Calculated properties

| Formula | Space group | System | Method | Result |
|---|---|---|---|---|
| orthorhombic MnMo | Cmmm | - | PBEsol | magnetic moment per atom 0.65 μB/atom |
| tetragonal TaZrBa2O6 | P4/mmm | - | r²SCAN | average DOS within approximately ±0.2 eV of the Fermi level 0.222 states/eV per atom |
| ZnGeO2 | P4mm | on the lattice of PtGeO2 | rev-vdW-DF2 | calculated direct gap E_g,dir 1.843 eV |
| tetragonal ordered CdS0.5Se0.5 | P4/mmm | - | SevenNet-l3i5 (machine-learned potential) | average volume per atom 22.4 Å3/atom |